Mg5Zn2O7 [C2/m]
functional: optB86b-vdW
hole conductivity effective mass (directional harmonic mean): 1.587 m_0

GeSi2O6 [C222], +1.5% uniaxial strain along [010], other dimensions held
functional: DFT (PBE)
remark: doubtful
hole conductivity effective mass (directional harmonic mean): 3.289 m_0